Simulation summary

| formula | symmetry | functional | result |
|---|---|---|---|
| orthorhombic LaY$_4$Te$_5$ | Immm, No. 71 | r2SCAN+rVV10 | absorptive part of the interband relative permittivity at 3 eV 1.7; absorptive part of the interband relative permittivity at 5 eV 9.0 |
| Ba3Zn2In3 | Cmcm | r2SCAN | d$_{NN}$(Zn–In) 2.76 Å; d$_{NN}$(Ba–Zn) 3.49 Å; d$_{NN}$(Ba–In) 3.52 Å |
| orthorhombic BaMg$_2$Rh | Cmcm, No. 63 | r2SCAN | lightness (L*) 80; a* 1; CIE 1976 b* coordinate 1; chroma in the CIE L*a*b* colour space 2 |
| triclinic C$_{16}$H$_{23}$NO$_8$ | P1, No. 1 | r2SCAN+rVV10 | elastic constant C$_{44}$ 3.8 GPa; elastic constant C$_{55}$ 7.8 GPa; elastic constant C$_{66}$ 8.9 GPa; elastic constant C$_{14}$ -1.1 GPa; elastic constant C$_{15}$ -2.2 GPa; elastic constant C$_{16}$ 2.3 GPa |
| TlAs4O6Br | P6/mmm | r2SCAN+rVV10 | electron DOS mass m$_{de}$ 2.6 m₀; conduction-band effective DOS at 300 K 1.1e+20 cm^-3; energy of the next conduction band above the lowest one 0.01 eV; hole effective mass m$_p$* 1.1 m₀; hole DOS mass m$_{dh}$ 2.6 m₀; hole effective density of states (Nv) at 300 K 1.1e+20 cm^-3 |
| tetragonal MgBeTe$_2$ | I$\bar{4}$2d, No. 122 | r2SCAN+rVV10 | band-gap shift per unit pressure -60.7 meV/GPa; calculated band-gap deformation potential dE_g/d ln V 2.93 eV; calculated change in the smallest direct energy gap per unit volumetric strain 2.93 eV; bulk modulus B 48.2 GPa |
| monoclinic Ba$_2$Ti$_{13}$O$_{22}$ | P2$_1$, No. 4 | r2SCAN+U | elastic constant C$_{46}$ -5.6 GPa |
| rhombohedral ScHf$_4$S$_8$ | R$\bar{3}$m, No. 166 | r2SCAN | average Bader volume of Sc 10.5 Å3; average Bader volume of Hf 12.5 Å3; average Bader volume of S 26.3 Å3 |
| rhombohedral Cs$_4$SrGe$_3$Se$_9$ | R3, No. 146 | r2SCAN+rVV10 | electric field gradient V$_{zz}$ at Sr -0.39 ×10²¹ V/m²; asymmetry parameter of the electric field gradient at Sr 0.00; Sr quadrupolar coupling constant C$_Q$ (absolute value) 2.87 MHz; highest zero-field quadrupole resonance frequency of the Sr nuclei 0.479 MHz; electric field gradient V$_{zz}$ at Ge -5.69 ×10²¹ V/m²; asymmetry parameter of the electric field gradient at Ge 0.96 |
| rhombohedral Ca$_3$Pt$_8$Bi | R3m, No. 160 | r2SCAN | electric field gradient V$_{zz}$ at Bi 15.8 ×10²¹ V/m²; asymmetry parameter of the electric field gradient at Bi 0.00; Bi quadrupolar coupling constant C$_Q$ (absolute value) 161 MHz; highest zero-field quadrupole resonance frequency of the Bi nuclei 26.9 MHz |
| Rb3AuHCl | P21/m | r2SCAN+rVV10 | average Bader volume of Rb 29.7 Å3; average Bader volume of Au 51.2 Å3; average Bader volume of H 21.9 Å3; average Bader volume of Cl 40.0 Å3 |
| trigonal MgHgUI$_6$ | P312, No. 149 | r2SCAN+rVV10 | V/N 45.5 Å³ per atom |